LaGa4Al [Cmcm]; LDA; electronic density of states near the Fermi level (within about 0.4 eV): 0.433 states/eV per atom
(100)-oriented RbO4Br surface [Pnma], thickness t = 14.1 Å; N12-SX; EA: 2.55 eV
Pt-Sn-Bi compound Pt2SnBi, (001) thin film, approximately 15 Å in thickness, {10-10}-oriented in the parent hexagonal frame, antimony in place of the outermost bismuth; GGA-PBEsol; average nearest-neighbour interatomic distance: 2.733 angstrom; out-of-plane distance between the outermost atoms: 12.97 angstrom; distance from a substituted site to the nearest host atom in the film: 2.745 angstrom
CsKC2 (cesium potassium carbide) [Pnma], (010) surface, thickness t = 11.7 Å; HISS; computed Eg: 3.88 eV